r²SCAN+D3(BJ) run on monoclinic ordered MoSe0.5Te1.5 (Pm), (001) biaxial strain, ε = +2% finished: electronic DOS in a window of about ±0.4 eV centered on the Fermi energy = 0.343 states/eV per atom, total energy per atom referenced to zero strain = 8.693 meV per atom, avg. in-plane stress (+ = tension) = 2.951 GPa
PBE+D3(BJ) run on trigonal Ga2In2S3Se (P3m1), +1.5% biaxial strain parallel to (0001), zero out-of-plane strain finished: calculated band gap E_g = 0.6 eV
PBEsol run on monoclinic PdPtSi2 (P21/m) finished: cell volume per atom = 15 Å^3/atom
LDA run on orthorhombic Al5GaAs6 (Pmm2) finished: harmonic average of the effective mass of holes over crystal directions = 0.200 mₑ
PBEsol+D3 run on InGaAlP3 (P3m1) finished: cell volume per atom = 22 Å^3/atom
PET-OMAD-S+D3(BJ) (machine-learned potential) run on monoclinic Hg3S2Se (C2) finished: cell volume per atom = 22 Å^3/atom
PET-MAD-S 1.6 (machine-learned potential) run on La2NP (R-3m) finished: second-order elastic constant C44 = 63.53 GPa
PBE run on tetragonal PdCoFe2 (P4mm), keeping the Fe2CoNi lattice finished: electronic DOS in a window of about ±0.4 eV centered on the Fermi energy = 0.974 states/eV per atom, spin polarization ratio near the Fermi energy = -64.00 %, largest on-site spin moment = 2.894 Bohr magnetons